With r²SCAN, we obtain for Mg/Zr co-doped rocksalt GaN with 12.5% Mg and 12.5% Zr on the cation sites (zero stress, one Ga₃₆Mg₆Zr₆N₄₈ special quasirandom structure (SQS)) (remark: the same calculation in r2SCAN+rVV10 missed its lab check) an E − Ewz of 553.0 meV per formula unit.

With r2SCAN ΔSCF, we obtain for an O atom (of a hydroxyl; neighbours Zn at 2.03 Å (which has 5 O), In at 2.18 Å (6 O), In at 2.36 Å (6 O); H at 1.000 Å; 1.0 Å from the defect) at interstitial H (charge -1; as a hydroxyl; nearest metals Zn at 2.5 Å, In at 2.6 Å, In at 2.8 Å, In at 2.9 Å and In at 2.9 Å) in indium zinc oxide (amorphous, 5 In per 1 Zn) (remark: a learned potential made the glass; it may ionize in a larger cell; metals trap two of the electrons, and in HSE06 such forms are almost never as stable as charge +1; includes a lasting rearrangement of the glass; without the cell's charged background, about 0.2 eV higher per unit of positive charge) a XPS chemical shift ΔEb of the O 1s level relative to its mean in the defect-free film of 0.93 eV.

Calculations on an O atom (neighbours Zn at 2.04 Å (which has 4 O), In at 2.08 Å (5 O), Zn at 2.09 Å (4 O), In at 2.11 Å (5 O); 2.75 Å from the defect) at an O vacancy (charge 0; the missing O was bonded to 2 In and 1 Zn; nearest metals Zn at 1.7 Å, In at 1.8 Å, In at 2.2 Å, Zn at 2.7 Å and Zn at 3.1 Å) in amorphous InGaZnO₄ (1 eV broadening applied, energy calibrant: measured ZnO peak) with LAK with a full core hole on r2SCAN geometries (remark: such values missed their lab check; a learned potential made the glass) yield a X-ray absorption onset E_onset at the O K edge (0.25 Mb criterion) of 531.27 eV, a centroid energy of the O K-edge absorption spectrum between 528 and 548 eV of 538.54 eV, an energy position of peak 1 of 3 in the O K-edge X-ray absorption near-edge structure of 532.3 eV, an O K-edge photoabsorption peak location (no. 2 of 3) of 535.5 eV and an O K-edge XAS peak energy E_peak (3rd of 3) of 538.1 eV.

Calculations on the reaction O-H* + Ru(PhEt)(Et-chd) → O-Ru(PhEt)(Et-chd·H)* (Ru(PhEt)(Et-chd) = (1-ethyl-1,4-cyclohexadiene)(ethylbenzene)ruthenium) at a full inhibitor layer of acetic acid (bound by AcOH + OH* → C2H3O2* + H2O; 3.4 per nm²) on amorphous SiO₂ with 4.1×10¹⁴ OH/cm² (cell footprint 1.45 nm², gas pressure set to 10 Pa) with transition-state theory on rev-vdW-DF2//r2SCAN+rVV10 (remark: not checked against measurements; a spectator ligand has slipped on or left its metal; an unconfirmed saddle; one patch of a glass that a learned potential made; the slab has a lower form; with estimated vibrations) yield a log10 of the first-order rate constant for reaction of the adsorbed species, in s⁻¹, at 250 °C of -14.3.